DFT (PBEsol) run on SiGe7 (space group P3m1), -4.5% uniaxial strain along [0001], other dimensions held finished: energy relative to the unstrained structure = 23.12 meV atom⁻¹, uniaxial tensile stress (negative in compression) = -7.620 GPa
PET-OMat-S+D3(BJ) (machine-learned potential) run on ZnMg2O3 (space group P-3m1), +1.6% uniaxial strain along [0001], other dimensions held finished: energy relative to the unstrained structure = 2.511 meV atom⁻¹, uniaxial tensile stress (negative in compression) = 5.192 GPa